| formula | symmetry | system | functional | ²⁷Al quadrupolar coupling constant [MHz] | Voronoi spin population of the atom [electrons] |
|---|---|---|---|---|---|
| wurtzite AlN | P63mc | Ga on Al's site next to Hf on Al's site, charge 0, spin 1/2, about C1 symmetry, nucleus: Al with 4 N at 1.90 to 1.92 Å, 2.97 Å from the atom with the most spin | DD-PBE0 on HSE06 geometries | -1.79 | 0.126 |
| alpha-Al2O3 | No. 167 | substitutional Y impurity at the Al site next to interstitial O, charge +1, spin 1/2, about C1 symmetry, nucleus: Al with 6 O at 1.79 to 2.09 Å, 2.71 Å from the atom with the most spin | PBEsol on HSE06 geometries | 4.07 | 0.001 |